Calculated properties

[DFT-PBEsol] trigonal YTlGeI6 (space group P312, No. 149): hole mass (harmonic mean over directions) = 2.291 m_e, shear modulus (Hill average) = 5.67 GPa, Young's modulus (Hill average) = 15.10 GPa, elastic constant C11 = 28.70 GPa, elastic constant C12 = 15.62 GPa
[WC] rhombohedral RhScAl2S6 (space group R-3, No. 148): hole mass (harmonic mean over directions) = 1.431 m_e, energy of mixing from RhAl3S6 and RhSc3S6 in the R-3 structure = 26.49 meV/atom
[MS-PBEl] monoclinic Ag2Ga2TeS3 (space group C2, No. 5): hole mass (harmonic mean over directions) = 0.346 m_e
[DFT (r2SCAN)] Ba2CaZnO4 (space group Cmmm): hole mass (harmonic mean over directions) = 1.183 m_e, highest zone-centre vibration of the computed cell = 471.5 cm⁻¹
[r²SCAN+D3(BJ)-ATM] orthorhombic SbGaO3 (space group Pcca, No. 54): hole mass (harmonic mean over directions) = 1.009 m_e
[r²SCAN+D3(BJ)-ATM] rhombohedral MgZn3STe3 (space group R3m, No. 160): hole mass (harmonic mean over directions) = 0.309 m_e
[DFT (r2SCAN)] monoclinic Sn2PbS2I2 (space group C2/m, No. 12): hole mass (harmonic mean over directions) = 0.421 m_e, highest zone-centre vibration of the computed cell = 254.4 cm⁻¹, energy of mixing from Pb3S2I2 and Sn3S2I2 in the C2/m structure = -8.854 meV/atom
[DFT (r2SCAN)] rhombohedral YAuSTe (space group R-3m, No. 166): hole mass (harmonic mean over directions) = 0.653 m_e
[HSE06+D3(BJ)] monoclinic Al2P2SeS5 (space group Cm, No. 8) (remark: doubtful): hole mass (harmonic mean over directions) = 0.517 m_e
[mTASK] orthorhombic Ca2MgPAs (space group Cmc2_1, No. 36): hole mass (harmonic mean over directions) = 1.087 m_e
[DFT (r2SCAN)] Cs2Rb2BeAsP (space group R3m): hole mass (harmonic mean over directions) = 1.507 m_e, highest zone-centre vibration of the computed cell = 828.3 cm⁻¹, energy of mixing from Cs2Rb2BeP2 and Cs2Rb2BeAs2 in the R-3m structure = 0.308 meV/atom
[r²SCAN+D3(BJ)] monoclinic Ag2H6N2IBr (space group Pm, No. 6) (remark: doubtful): hole mass (harmonic mean over directions) = 1.811 m_e
[DFT (r2SCAN)] tetragonal Ba2CaSiO5 (space group P-42m, No. 111) (remark: doubtful): hole mass (harmonic mean over directions) = 1.010 m_e
[DFT (LDA)] rhombohedral Pb5S2Se2Te (space group R3m, No. 160) (remark: doubtful): hole mass (harmonic mean over directions) = 0.124 m_e
[DFT-PBEsol] trigonal MgZn2O3 (space group P3m1, No. 156) (remark: doubtful): hole mass (harmonic mean over directions) = 0.611 m_e
[DFT (r2SCAN)] monoclinic Ca4Al3GaO10 (space group C2/m, No. 12) (remark: doubtful): hole mass (harmonic mean over directions) = 1.315 m_e
[DFT-PBEsol] Rb2AcYSe4 (space group P2/m): hole mass (harmonic mean over directions) = 0.502 m_e, shear modulus (Hill average) = 20.63 GPa, Young's modulus (Hill average) = 51.80 GPa, Poisson's ratio (Hill average) = 0.255, longitudinal speed of sound in a polycrystal = 3.499 km/s
[rev-vdW-DF2] Ca2Ge2Te3Se (space group Pm): hole mass (harmonic mean over directions) = 0.599 m_e, energy of mixing from CaGeTe2 and CaGeSe2 in the R-3m structure = 13.86 meV/atom
[MS-B86bl] hexagonal CsY2TlSe4 (space group P-6m2, No. 187): hole mass (harmonic mean over directions) = 0.792 m_e
[DFT-PBEsol] Li2ReCl6 (space group R-3) (remark: doubtful): hole mass (harmonic mean over directions) = 2.262 m_e
[DFT-PBEsol] MgGa2GeN4 (space group I-42m): hole mass (harmonic mean over directions) = 0.490 m_e, shear modulus (Hill average) = 93.87 GPa, Young's modulus (Hill average) = 238.7 GPa, elastic constant C11 = 253.6 GPa, elastic constant C12 = 129.3 GPa
[DFT-PBEsol] Cs2SrSn2Se4 (space group C2/m) (remark: doubtful): hole mass (harmonic mean over directions) = 0.551 m_e
[DFT (r2SCAN)] rhombohedral PbSc2HfO6 (space group R3, No. 146): hole mass (harmonic mean over directions) = 6.681 m_e
[DFT (LDA)] triclinic BaSrC4 (space group P-1, No. 2) (remark: doubtful): hole mass (harmonic mean over directions) = 2.094 m_e
[DFT (r2SCAN)] RbSnSb (space group R3m): hole mass (harmonic mean over directions) = 0.280 m_e
[DFT-PBEsol] Cd2Si2AsN3 (space group C2) (remark: doubtful: the gap is so narrow that the bands may be inverted): hole mass (harmonic mean over directions) = 0.697 m_e
[DFT-PBEsol] MgHgSi2P4 (space group I-4): hole mass (harmonic mean over directions) = 0.367 m_e, shear modulus (Hill average) = 37.17 GPa, Young's modulus (Hill average) = 96.68 GPa, elastic constant C11 = 119.8 GPa, elastic constant C12 = 61.77 GPa
[r²SCAN+D3(BJ)] trigonal InGeO3 (space group P-31m, No. 162): hole mass (harmonic mean over directions) = 0.847 m_e
[DFT (r2SCAN)] orthorhombic Sc2In3N5 (space group Imm2, No. 44): hole mass (harmonic mean over directions) = 0.718 m_e
[PBEsol+D3] Ba2In2O5 (space group I-42m): hole mass (harmonic mean over directions) = 2.056 m_e
[DFT (r2SCAN)] SrCdOSe (space group P63mc): hole mass (harmonic mean over directions) = 0.444 m_e
[TM] rhombohedral CrSbF6 (space group R-3, No. 148): hole mass (harmonic mean over directions) = 3.089 m_e, largest spin moment on one atom = 2.800 μB